| compound | system | functional | remark | result |
|---|---|---|---|---|
| hydrogen-terminated silicon (110) with one Si-H bond per top-layer atom | etch step (*Si)(*SiH)2Si(OCH3) + HF(g) → (*Si)(*SiH)SiF(OCH3) + *SiH2 (HF breaking the Si-Si chain bond), 1.25 nm² cell | r2SCAN+rVV10 | not checked against measurements | E_ads of the reactant (negative if bound) -0.38 eV; E_rxn (product minus isolated reactants) -0.29 eV |
| fluorine-terminated germanium (110) with one Ge-F bond per top-layer atom | etch step (*Ge)(*GeF)2GeF + H2O(g) → (*Ge)(*GeF)2Ge(OH) + HF(g) (H2O replacing F), 1.36 nm² cell | RPBE//r2SCAN+rVV10 | not checked against measurements | E_ads of the reactant (negative if bound) -0.10 eV; energy of the separated products relative to the separated reactants 0.13 eV; final-state energy relative to the separated reactants (products still adsorbed) 0.54 eV; E_des of the gaseous product -0.41 eV |
| OH-terminated α-cristobalite SiO₂(101) with 4.9 OH nm⁻² as single silanols | reaction Zn-O-H* + Ti(OMe)4 → Zn-O-Ti(OMe)3* + MeOH (next cycle's ligand exchange; following O-H* + ZnMe2 → O-ZnMe* + CH4 and then O-ZnMe* + H2O → O-Zn(OH)* + CH4; the grafted Zn is bonded to one O and one OH of the surface), 1.63 nm² cell | RPBE//r2SCAN+rVV10 | not checked against measurements | E_ads before reaction (negative = bound) -0.32 eV; energy of the separated products relative to the separated reactants -0.06 eV; energy change on going from infinitely separated reactants to surface-bound products, before any desorb -0.10 eV; ΔE_des (gaseous product) 0.04 eV |